[DFT-r2SCAN] LiNbO3 (R3c), LiNbO3-type structure, in tension along [10-11], other stresses relaxed (remark: past the first instability in r2SCAN): transverse strain ε_[-12-10] under an applied tensile strain of 9.4% = -0.9 %
[DFT-r2SCAN] SiO2 (P3121), α-quartz structure, in tension along [0001], other stresses relaxed: transverse strain ε_[2-1-10] under an applied tensile strain of 13.8% = -1.7 %, transverse strain ε_[2-1-10] under an applied tensile strain of 15% = -2.2 %, transverse strain ε_[2-1-10] under an applied tensile strain of 17.5% = -3.1 %, transverse strain ε_[2-1-10] under an applied tensile strain of 20% = -4.1 %, transverse strain ε_[2-1-10] under an applied tensile strain of 22.5% = -5.0 %, transverse strain ε_[2-1-10] under an applied tensile strain of 25% = -5.8 %
[DFT-r2SCAN] TiN (Fm-3m), under a constant hydrostatic tension of 2 GPa, in tension along [100], other stresses relaxed, stress and strain counted from the hydrostatic state (remark: past the first instability in r2SCAN): transverse strain ε⊥ orthogonal to [010] and the load under an applied tensile strain of 10% = -1.5 %, transverse strain ε⊥ orthogonal to [010] and the load under an applied tensile strain of 12.5% = -1.8 %, transverse strain ε⊥ orthogonal to [010] and the load under an applied tensile strain of 15% = -2.1 %, transverse strain ε⊥ orthogonal to [010] and the load under an applied tensile strain of 17.5% = -2.4 %
[DFT-r2SCAN] WC (P-6m2), WC-type structure, in tension along [10-10], other stresses relaxed: transverse strain ε⊥ orthogonal to [-12-10] and the load under an applied tensile strain of 15% = -1.7 %, transverse strain ε⊥ orthogonal to [-12-10] and the load under an applied tensile strain of 17.5% = -1.9 %, transverse strain ε⊥ orthogonal to [-12-10] and the load under an applied tensile strain of 20% = -2.0 %, transverse strain ε⊥ orthogonal to [-12-10] and the load under an applied tensile strain of 22.5% = -2.0 %, transverse strain ε⊥ orthogonal to [-12-10] and the load under an applied tensile strain of 25% = -2.1 %, transverse strain ε⊥ orthogonal to [-12-10] and the load under an applied tensile strain of 27.5% = -2.0 %
[DFT-r2SCAN] In (I4/mmm), body-centred tetragonal structure, in tension along [100], other stresses relaxed (remark: in r2SCAN the structure is unstable, or nearly so, even before it's strained; past the peak, where the crystal may have given way): transverse strain ε_[010] under an applied tensile strain of 2.8% = 1.3 %
[DFT-r2SCAN] MoSi2 (I4/mmm), C11b structure, in tension along [100], other stresses relaxed: transverse strain ε⊥ orthogonal to [010] and the load under an applied tensile strain of 1% = -0.1 %, transverse strain ε⊥ orthogonal to [010] and the load under an applied tensile strain of 2.5% = -0.3 %, transverse strain ε⊥ orthogonal to [010] and the load under an applied tensile strain of 5% = -0.6 %, transverse strain ε⊥ orthogonal to [010] and the load under an applied tensile strain of 7.5% = -0.9 %, transverse strain ε⊥ orthogonal to [010] and the load under an applied tensile strain of 10% = -1.1 %, transverse strain ε⊥ orthogonal to [010] and the load under an applied tensile strain of 12.5% = -1.4 %
[DFT-r2SCAN] Al3Ru2 (I4/mmm), Os2Al3-type structure, in tension along [100], other stresses relaxed: transverse strain ε_[010] under an applied tensile strain of 1% = -0.3 %, transverse strain ε_[010] under an applied tensile strain of 2.5% = -0.7 %, transverse strain ε_[010] under an applied tensile strain of 5% = -1.3 %, transverse strain ε_[010] under an applied tensile strain of 7.5% = -1.9 %, transverse strain ε_[010] under an applied tensile strain of 10% = -2.4 %, transverse strain ε_[010] under an applied tensile strain of 12.5% = -3.2 %
[DFT-r2SCAN] C (Fd-3m), in compression along [111], other stresses relaxed: lateral strain ε_lat normal to the plane containing the load axis and [1-10] at 0.8% longitudinal compressive strain = 0.0 %, lateral strain ε_lat normal to the plane containing the load axis and [1-10] at 2% longitudinal compressive strain = 0.1 %, lateral strain ε_lat normal to the plane containing the load axis and [1-10] at 4% longitudinal compressive strain = 0.2 %, lateral strain ε_lat normal to the plane containing the load axis and [1-10] at 6% longitudinal compressive strain = 0.4 %, lateral strain ε_lat normal to the plane containing the load axis and [1-10] at 8% longitudinal compressive strain = 0.5 %, lateral strain ε_lat normal to the plane containing the load axis and [1-10] at 10% longitudinal compressive strain = 0.7 %
[DFT-r2SCAN] TaN (P-6m2), WC-type structure, in tension along [2-1-10], other stresses relaxed: transverse strain ε_[0001] under an applied tensile strain of 1% = -0.1 %, transverse strain ε_[0001] under an applied tensile strain of 2.5% = -0.3 %, transverse strain ε_[0001] under an applied tensile strain of 5% = -0.6 %, transverse strain ε_[0001] under an applied tensile strain of 7.5% = -0.8 %, transverse strain ε_[0001] under an applied tensile strain of 10% = -1.1 %, transverse strain ε_[0001] under an applied tensile strain of 12.5% = -1.3 %
[DFT-r2SCAN] Ir (Fm-3m), in compression along [100], other stresses relaxed: lateral strain ε_lat normal to the plane containing the load axis and [010] at 0.8% longitudinal compressive strain = 0.2 %, lateral strain ε_lat normal to the plane containing the load axis and [010] at 2% longitudinal compressive strain = 0.6 %, lateral strain ε_lat normal to the plane containing the load axis and [010] at 4% longitudinal compressive strain = 1.3 %, lateral strain ε_lat normal to the plane containing the load axis and [010] at 6% longitudinal compressive strain = 2.0 %, lateral strain ε_lat normal to the plane containing the load axis and [010] at 8% longitudinal compressive strain = 2.9 %
[DFT-r2SCAN] TaLiO3 (R3c), LiNbO3-type structure, in compression along [0001], other stresses relaxed: lateral strain ε_lat normal to the plane containing the load axis and [2-1-10] at 12% longitudinal compressive strain = 4.0 %
[DFT-r2SCAN] SiC (F-43m), in tension along [111], other stresses relaxed: transverse strain ε_[1-10] under an applied tensile strain of 1% = -0.1 %, transverse strain ε_[1-10] under an applied tensile strain of 2.5% = -0.2 %, transverse strain ε_[1-10] under an applied tensile strain of 5% = -0.3 %, transverse strain ε_[1-10] under an applied tensile strain of 7.5% = -0.4 %, transverse strain ε_[1-10] under an applied tensile strain of 10% = -0.4 %, transverse strain ε_[1-10] under an applied tensile strain of 12.5% = -0.5 %
[DFT-r2SCAN] Si (Fd-3m), periodically ordered alloy containing 1 Sn_Si per 32 Si lattice sites, neutral Si31Sn cell of symmetry I-43m, in tension along [111], other stresses relaxed: transverse strain ε_[1-10] under an applied tensile strain of 15% = -1.5 %, transverse strain ε_[1-10] under an applied tensile strain of 17.5% = -1.7 %, transverse strain ε_[1-10] under an applied tensile strain of 20% = -1.8 %, transverse strain ε_[1-10] under an applied tensile strain of 22.5% = -1.7 %
[DFT-r2SCAN] CoSi2 (Fm-3m), fluorite-type structure, under a constant hydrostatic pressure of 8 GPa, in tension along [100], other stresses relaxed, stress and strain counted from the hydrostatic state (remark: run without spin, though a magnetic state lies lower at the highest stress): transverse strain ε_[010] under an applied tensile strain of 1% = -0.4 %, transverse strain ε_[010] under an applied tensile strain of 2.5% = -0.9 %, transverse strain ε_[010] under an applied tensile strain of 5% = -1.8 %, transverse strain ε_[010] under an applied tensile strain of 7.5% = -2.7 %, transverse strain ε_[010] under an applied tensile strain of 10% = -3.5 %, transverse strain ε_[010] under an applied tensile strain of 12.5% = -4.3 %
[DFT-r2SCAN] Al2O3 (R-3c), corundum-type structure, in tension along [2-1-10], other stresses relaxed (remark: past the first instability in r2SCAN): transverse strain ε_[01-10] under an applied tensile strain of 15% = -2.9 %, transverse strain ε_[01-10] under an applied tensile strain of 17.5% = -3.1 %, transverse strain ε_[01-10] under an applied tensile strain of 20% = -3.4 %
[DFT-r2SCAN] TiSi2 (Fddd), C54 structure, axes b < a < c, in tension along [110], other stresses relaxed: transverse strain ε⊥ orthogonal to [001] and the load under an applied tensile strain of 17.5% = 0.6 %
[DFT-r2SCAN] W (Im-3m), in tension along [221], other stresses relaxed: transverse strain ε⊥ orthogonal to [1-10] and the load under an applied tensile strain of 30% = -9.8 %
[DFT-r2SCAN] HfN (Fm-3m), in tension along [100], other stresses relaxed: transverse strain ε⊥ orthogonal to [010] and the load under an applied tensile strain of 1% = -0.2 %, transverse strain ε⊥ orthogonal to [010] and the load under an applied tensile strain of 2.5% = -0.4 %, transverse strain ε⊥ orthogonal to [010] and the load under an applied tensile strain of 5% = -0.7 %, transverse strain ε⊥ orthogonal to [010] and the load under an applied tensile strain of 7.5% = -1.0 %
[DFT-r2SCAN] Mo (Im-3m), in tension along [100], other stresses relaxed: transverse strain ε⊥ orthogonal to [010] and the load under an applied tensile strain of 1% = -0.2 %, transverse strain ε⊥ orthogonal to [010] and the load under an applied tensile strain of 2.5% = -0.6 %, transverse strain ε⊥ orthogonal to [010] and the load under an applied tensile strain of 5% = -1.2 %, transverse strain ε⊥ orthogonal to [010] and the load under an applied tensile strain of 7.5% = -1.8 %, transverse strain ε⊥ orthogonal to [010] and the load under an applied tensile strain of 10% = -2.4 %, transverse strain ε⊥ orthogonal to [010] and the load under an applied tensile strain of 12.5% = -3.2 %
[DFT-r2SCAN] Ru (Fm-3m), in tension along [111], other stresses relaxed (remark: past the first instability in r2SCAN): transverse strain ε_[1-10] under an applied tensile strain of 20% = -2.7 %, transverse strain ε_[1-10] under an applied tensile strain of 22.5% = -3.0 %, transverse strain ε_[1-10] under an applied tensile strain of 25% = -3.3 %
[DFT-r2SCAN] AlAs (F-43m), in tension along [111], other stresses relaxed: transverse strain ε_[1-10] under an applied tensile strain of 1% = -0.2 %, transverse strain ε_[1-10] under an applied tensile strain of 2.5% = -0.5 %, transverse strain ε_[1-10] under an applied tensile strain of 5% = -0.9 %, transverse strain ε_[1-10] under an applied tensile strain of 7.5% = -1.2 %, transverse strain ε_[1-10] under an applied tensile strain of 10% = -1.4 %, transverse strain ε_[1-10] under an applied tensile strain of 12.5% = -1.6 %
[DFT-r2SCAN] TiSrO3 (Pm-3m), cubic perovskite structure, in tension along [111], other stresses relaxed (remark: in r2SCAN the structure is unstable, or nearly so, even before it's strained; run without spin, though a magnetic state lies lower at the highest stress): transverse strain ε⊥ orthogonal to [1-10] and the load under an applied tensile strain of 1% = -0.2 %, transverse strain ε⊥ orthogonal to [1-10] and the load under an applied tensile strain of 2.5% = -0.6 %, transverse strain ε⊥ orthogonal to [1-10] and the load under an applied tensile strain of 5% = -1.1 %, transverse strain ε⊥ orthogonal to [1-10] and the load under an applied tensile strain of 7.5% = -1.6 %, transverse strain ε⊥ orthogonal to [1-10] and the load under an applied tensile strain of 10% = -2.0 %, transverse strain ε⊥ orthogonal to [1-10] and the load under an applied tensile strain of 12.5% = -2.4 %
[DFT-r2SCAN] Ta (Im-3m), under a constant hydrostatic pressure of 8 GPa, in tension along [100], other stresses relaxed, stress and strain counted from the hydrostatic state: transverse strain ε⊥ orthogonal to [010] and the load under an applied tensile strain of 15% = -5.0 %, transverse strain ε⊥ orthogonal to [010] and the load under an applied tensile strain of 16.5% = -5.4 %, transverse strain ε⊥ orthogonal to [010] and the load under an applied tensile strain of 17.5% = -5.8 %, transverse strain ε⊥ orthogonal to [010] and the load under an applied tensile strain of 18.1% = -6.0 %, transverse strain ε⊥ orthogonal to [010] and the load under an applied tensile strain of 18.8% = -6.2 %, transverse strain ε⊥ orthogonal to [010] and the load under an applied tensile strain of 20% = -6.7 %
[DFT-r2SCAN] Si3N4 (P63/m), β-Si3N4-type structure, in tension along [10-10], other stresses relaxed: transverse strain ε_[0001] under an applied tensile strain of 1% = -0.1 %, transverse strain ε_[0001] under an applied tensile strain of 2.5% = -0.3 %, transverse strain ε_[0001] under an applied tensile strain of 5% = -0.5 %, transverse strain ε_[0001] under an applied tensile strain of 7.5% = -0.6 %, transverse strain ε_[0001] under an applied tensile strain of 10% = -0.7 %, transverse strain ε_[0001] under an applied tensile strain of 12.5% = -0.8 %
[DFT-r2SCAN] Al2Pt (Fm-3m), fluorite-type structure, in tension along [110], other stresses relaxed (remark: past the first instability in r2SCAN): transverse strain ε⊥ orthogonal to [001] and the load under an applied tensile strain of 20% = -3.8 %, transverse strain ε⊥ orthogonal to [001] and the load under an applied tensile strain of 21.2% = -5.9 %, transverse strain ε⊥ orthogonal to [001] and the load under an applied tensile strain of 21.9% = -6.6 %
[DFT-r2SCAN] AlN (P63mc), wurtzite structure, in tension along [10-10], other stresses relaxed: transverse strain ε_[-12-10] under an applied tensile strain of 1% = -0.3 %, transverse strain ε_[-12-10] under an applied tensile strain of 2.5% = -0.6 %, transverse strain ε_[-12-10] under an applied tensile strain of 5% = -1.1 %, transverse strain ε_[-12-10] under an applied tensile strain of 7.5% = -1.4 %, transverse strain ε_[-12-10] under an applied tensile strain of 10% = -1.7 %, transverse strain ε_[-12-10] under an applied tensile strain of 12.5% = -1.8 %
[DFT-r2SCAN] Ga2O3 (C2/m), β-gallia-type structure, axes b < c < a, β = 104°, in tension along [10-1], other stresses relaxed: transverse strain ε_[010] under an applied tensile strain of 1% = -0.3 %, transverse strain ε_[010] under an applied tensile strain of 2.5% = -0.6 %, transverse strain ε_[010] under an applied tensile strain of 5% = -1.2 %, transverse strain ε_[010] under an applied tensile strain of 7.5% = -1.7 %, transverse strain ε_[010] under an applied tensile strain of 8.8% = -2.0 %
[DFT-r2SCAN] InP (F-43m), under a constant hydrostatic pressure of 4 GPa, in tension along [100], other stresses relaxed, stress and strain counted from the hydrostatic state: transverse strain ε⊥ orthogonal to [010] and the load under an applied tensile strain of 15% = -4.8 %, transverse strain ε⊥ orthogonal to [010] and the load under an applied tensile strain of 17.5% = -5.4 %, transverse strain ε⊥ orthogonal to [010] and the load under an applied tensile strain of 20% = -6.0 %, transverse strain ε⊥ orthogonal to [010] and the load under an applied tensile strain of 22.5% = -6.5 %, transverse strain ε⊥ orthogonal to [010] and the load under an applied tensile strain of 25% = -6.9 %
[DFT-r2SCAN] Ge (Fd-3m), ordered alloy with Pb on 1 of 16 Ge sites, neutral Ge15Pb cell of symmetry F-43m, in tension along [111], other stresses relaxed: transverse strain ε⊥ orthogonal to [1-10] and the load under an applied tensile strain of 15% = -1.6 %, transverse strain ε⊥ orthogonal to [1-10] and the load under an applied tensile strain of 16.5% = -1.7 %, transverse strain ε⊥ orthogonal to [1-10] and the load under an applied tensile strain of 17.5% = -1.9 %, transverse strain ε⊥ orthogonal to [1-10] and the load under an applied tensile strain of 18.8% = -2.0 %, transverse strain ε⊥ orthogonal to [1-10] and the load under an applied tensile strain of 20% = -2.3 %
[DFT-r2SCAN] NiAl (Pm-3m), under a constant hydrostatic tension of 2 GPa, in tension along [111], other stresses relaxed, stress and strain counted from the hydrostatic state (remark: past the first instability in r2SCAN): transverse strain ε⊥ orthogonal to [1-10] and the load under an applied tensile strain of 12.5% = -2.3 %, transverse strain ε⊥ orthogonal to [1-10] and the load under an applied tensile strain of 15% = -2.8 %, transverse strain ε⊥ orthogonal to [1-10] and the load under an applied tensile strain of 17.5% = -3.3 %, transverse strain ε⊥ orthogonal to [1-10] and the load under an applied tensile strain of 20% = -3.8 %, transverse strain ε⊥ orthogonal to [1-10] and the load under an applied tensile strain of 22.5% = -4.2 %, transverse strain ε⊥ orthogonal to [1-10] and the load under an applied tensile strain of 25% = -4.7 %
[DFT-r2SCAN] La2O3 (P-3m1), A-type structure, in tension along [0001], other stresses relaxed: transverse strain ε_[2-1-10] under an applied tensile strain of 1% = -0.2 %, transverse strain ε_[2-1-10] under an applied tensile strain of 2.5% = -0.6 %, transverse strain ε_[2-1-10] under an applied tensile strain of 5% = -1.2 %, transverse strain ε_[2-1-10] under an applied tensile strain of 7.5% = -1.7 %, transverse strain ε_[2-1-10] under an applied tensile strain of 10% = -2.2 %, transverse strain ε_[2-1-10] under an applied tensile strain of 12.5% = -2.6 %
[DFT-r2SCAN] ZnO (P63mc), wurtzite structure, in tension along [0001], other stresses relaxed: transverse strain ε⊥ orthogonal to [2-1-10] and the load under an applied tensile strain of 1% = -0.3 %, transverse strain ε⊥ orthogonal to [2-1-10] and the load under an applied tensile strain of 2.5% = -0.8 %, transverse strain ε⊥ orthogonal to [2-1-10] and the load under an applied tensile strain of 5% = -1.6 %, transverse strain ε⊥ orthogonal to [2-1-10] and the load under an applied tensile strain of 7.5% = -2.3 %, transverse strain ε⊥ orthogonal to [2-1-10] and the load under an applied tensile strain of 10% = -2.9 %, transverse strain ε⊥ orthogonal to [2-1-10] and the load under an applied tensile strain of 12.5% = -3.4 %